bare, unpassivated (100) MgO, surface O atom (bonded to 4 Mg, and to Si of the adsorbate; 0.5 Å above the adsorbate-free surface's top heavy atom) beside intact adsorbed SiCl4, coverage 0.71 × 10¹⁴ cm⁻²; r²SCAN+rVV10 (remark: a bond of the surface opens); r(O-Mg): 2.29 Å; O–Si bond length to the adsorbate: 1.65 Å